{"formula": "Al3Np", "sg": "Pm-3m, no. 221", "case": "Zr_Np center, 1 out of 8", "xc": "LDA", "remark": "not the ground state", "DOS near EF (about ±0.4 eV) [states/eV per atom]": 1.497, "spin polarization near the Fermi level [%]": 63.53, "total magnetic moment per cell [μB]": 26.5, "highest spin magnetic moment among all atomic sites [μB]": 3.266}